Formula & Space group & Method & Result \\
\hline
L10 PtPd & P4/mmm & mBEEF & D(E) averaged from about 0.4 eV below to about 0.4 eV above EF 1.095 states/eV per atom \\
orthorhombic BaMnNiSbAs & #20 & PBEsol+SOC & D(E) averaged from about 0.4 eV below to about 0.4 eV above EF 0.686 states/eV per atom; largest single-site spin moment (m_max) 3.055 Bohr magnetons; maximum on-site orbital magnetic moment (absolute value) 0.021 Bohr magnetons \\